Calculated properties

* CNNi8 (P4/mmm, tetragonal), NSP calculation: LDA calculated bandgap 0.0 eV
* BrPV, 2D sheet, biaxially strained in plane by +2%: HSE06 (remark: doubtful: this k-mesh is coarse for a metal) work function 4.4 eV